First-principles data

1. SiMe3(NHSiMe3) adsorbed on fluorinated rutile TiO2(110), with 5.2 terminal F and 5.2 bridging F per nm², molecularly adsorbed at 0.87 per nm²: HSE06-D3//r2SCAN+rVV10 (remark: not checked against measurements; its spin isn't that in which it was relaxed; the program warned about an electronic state; the gap nearly closes, so it's sensitive to the cell and method; depends on the slab's thickness; the surface is metastable, as it has a lower form; at best metastable, as a reacted form is lower in r2SCAN+rVV10) adsorption energy, negative when adsorption is favourable -0.70 eV
2. β-Si3N4(0001) with 6.0 F and 6.0 NH per nm², ligand transfer F* + Hhfac → hfac* + HF, which hands hfac to a top Si atom (originally bonded to 3 N and 1 F), 1.50 nm² cell: rev-vdW-DF2//r2SCAN+rVV10 (remark: not checked against measurements; the product has a lower form) reaction energy from the separated reactants to the separated products 1.05 eV, energy change on desorption of the gaseous product 0.54 eV
3. Lu-doped layered hexagonal GaN (33.3% of cation sites, layers held flat), Ga<sub>32</sub>Lu<sub>16</sub>N<sub>48</sub> SQS supercell, one configuration, coherent with wurtzite (0001) at +2% biaxial strain: r2SCAN+rVV10 (remark: not checked against measurements) a-axis lattice constant 3.425 Å, unit-cell dimension along the c axis 4.837 Å
4. t-phase Hf<sub>0.5</sub>Zr<sub>0.5</sub>O<sub>2</sub> (P42/nmc) with 3.12% Be (cation-site basis) and 1.56% compensating O vacancies (O-site basis), in-plane lattice fixed to the polar phase's (111) plane at -2% biaxial strain, most stable orientation of this phase, one Zr<sub>16</sub>Hf<sub>15</sub>BeO<sub>63</sub> special quasirandom structure: PBEsol (remark: the same calculation in r2SCAN+rVV10 missed its lab check; the tetragonal cell is distorted, and is tetragonal only on average) relative energy (polar Pca2_1 film = 0) -5.4 meV per formula unit
5. diamond cubic Si, pair made of substitutional Te and substitutional Ge, spin state with total moment 0 μB for defect charge +2 and 1 μB for defect charge +1: HSE06 (+1/+2) charge transition level above the VBM 0.75 eV, (+1/+2) charge transition level below the CBM 0.38 eV
6. wurtzite GaN in P63mc, As on N's site next to Li on Ga's site, charge +1, spin 1/2, about C1 symmetry: DD-PBE0 on HSE06 geometries (remark: a lower, rearranged state exists) total spin-up minus spin-down population of the As atoms 0.39 electrons, total spin-up minus spin-down population of the Ga atoms 0.14 electrons, total spin-up minus spin-down population of the Li atoms 0.01 electrons, total spin-up minus spin-down population of the N atoms 0.46 electrons
7. O vacancy with added H and F near the interface of Al2O3 on GaN(0001), depth 0.8 Å in a-Al<sub>2</sub>O<sub>3</sub> from interface 1 with the Ga face (0001) of GaN: HSE06 (remark: one site in one model) total spin moment in charge state 0 0.00 Bohr magnetons
8. lone Ta ad-atom on Ru(10-10): PBEsol (remark: the same calculation in r2SCAN+rVV10 missed its lab check on barriers) lowest-barrier direction's hop activation energy 0.284 eV, surface migration energy by the hopping mechanism, second easiest direction 1.415 eV, energy barrier for the exchange mechanism with a surface atom 1.876 eV